crystal  system  method  principal ¹³C hyperfine value (smallest in size) [MHz]  principal ¹³C hyperfine value (middle in size) [MHz]  principal ¹³C hyperfine value (largest in size) [MHz]  core-polarization part of the isotropic ¹³C hyperfine coupling [MHz]
diamond (C)  Ag substitutional (Ag_C), charge -2, spin 1/2, about Cs symmetry, nucleus: C with 4 C at 1.52 to 1.55 Å, 2.31 Å from the atom with the most spin  DFT-HSE06  26.9  27.2  36.0  -2.53